compound; case; functional; remark; result
SiH4* + Cl* → SiH3* + HCl* step on the (111) surface of NiSi, Ni/Si-terminated and precovered with 6.9 Cl per nm²; 1.16 nm² cell; rev-vdW-DF2; "the surface itself rearranges; DFT didn't follow the whole path"; "breaking Si-H bond distance at the TS 2.04 Å; d(H–Cl) at the transition state for the incipient bond 1.54 Å; modulus of the imaginary harmonic frequency of the transition structure on a rigid slab 660 cm⁻¹; net Bader charge on the adsorbate in the activated complex -0.05 e; ZPVE correction to the forward barrier height -0.12 eV"
SiHCl3* → SiCl3* + H* on Br-precovered, Si-terminated Mo3Si(110) (7.4 Br/nm²); 1.35 nm² cell; rev-vdW-DF2; "the layer rearranges into a higher form than its reference, and a lower one may exist; DFT didn't follow the whole path"; "breaking Si-H bond distance at the TS 1.61 Å; modulus of the imaginary harmonic frequency of the transition structure on a rigid slab 87 cm⁻¹; net Bader charge on the adsorbate in the activated complex -0.13 e; ZPVE correction to the forward barrier height -0.04 eV"
Si2H6* → SiH3SiH2* + H* on Co/Si-terminated CoSi(100) with 4.3 preadsorbed PF3 per nm²; 1.17 nm² cell; rev-vdW-DF2; -; "breaking Si-H bond distance at the TS 2.27 Å; modulus of the imaginary harmonic frequency of the transition structure on a rigid slab 375 cm⁻¹; net Bader charge on the adsorbate in the activated complex 0.07 e; ZPVE correction to the forward barrier height -0.07 eV"
SiHCl3* → SiCl3* + H* on F-precovered, Si-terminated TaSi2(10-12) (15.7 F/nm²); 1.53 nm² cell; rev-vdW-DF2; "the layer has a lower arrangement that the search missed; the surface itself rearranges; counts from the reactant's rearranged layer; the top may be too high, as its layer is in a higher form than the reactant's; the search may have missed a lower arrangement of the layer; may include a further rebuilding of the surface"; "breaking Si-H bond distance at the TS 2.15 Å; modulus of the imaginary harmonic frequency of the transition structure on a rigid slab 561 cm⁻¹; net Bader charge on the adsorbate in the activated complex -0.29 e; ZPVE correction to the forward barrier height -0.06 eV"